{"compound": "SnAl₂Ag₉", "space_group": "P4/mmm", "system": "Ga_{Al}, site fraction 1/4", "method": "DFT-LDA", "D(E) averaged from about 0.4 eV below to about 0.4 eV above E_F [states/eV per atom]": 0.297}
{"compound": "famatinite (Cu₃SbS₄)", "system": "Zr_{Sb}, site fraction 1/4", "method": "rev-vdW-DF2", "remark": "doubtful: it includes the strain energy of another functional's geometry", "substitutional energy [eV]": -4.0}